Simulation summary

MnFe2Ni3(100) surface (P4/nmm), 10.4 Å film / HSE06 / density of states within about 0.2 eV of the Fermi level: 0.338 states/eV per atom / spin polarisation near the Fermi level: -21.02 % / largest spin moment on one atom: 4.236 μB
Sc3AlO (Pm-3m) / PBEsol / density of states within about 0.4 eV of the Fermi level: 0.640 states/eV per atom
NaAgF6 (R-3) / HSE06 / calculated widest gap near the Fermi level: 3.539 eV / calculated gap between filled and empty levels: 3.539 eV
Sc3As2S, thin (10-10)-oriented layer, about 10 Å thick ({211} on the underlying cubic axes), with In for the outermost Sc / r2SCAN / work function: 4.87 eV
IrB(100) surface (Cmcm), 6.0 Å film / PBEsol / work function: 5.19 eV
ordered Sr0.25Ca0.75PdP (Pmm2) / PBEsol / bulk modulus: 86 GPa
MnAu8Cu2, thin (110)-oriented layer, about 8 Å thick (on the ordered crystal's own axes), with Ag for the outermost Au / PBEsol / mean distance to the nearest neighbour: 2.661 Å / height between the outermost atoms: 7.209 Å / distance from a replaced site to the nearest atom of the rest of the film: 2.727 Å
double perovskite La2ZnRhO6(010) surface, 11.3 Å film / HSE06 (remark: doubtful: this k-mesh is coarse for a metal) / ionization potential: 6.24 eV
ordered NaCl0.8Br0.2(010) surface (C2/m), 6.0 Å film / PBEsol+D3(BJ) / electron affinity: 2.10 eV
Hf2NiSi2 (C2/m), v_Hf^{0} (8-fold site), 30-atom cell / EV93 (remark: doubtful: the average over energy may be far from the value at the Fermi level itself, and can even change the other way) / density of states within about 0.4 eV of the Fermi level: 0.493 states/eV per atom
BaNb2O6 (C2/m) / HSE06 / formation energy: -2.94 eV/atom
Ti2MoAlC2 (P63mc), Al_Ti^{0} (3-fold site), 48-atom cell / rev-vdW-DF2 / density of states within about 0.4 eV of the Fermi level: 0.349 states/eV per atom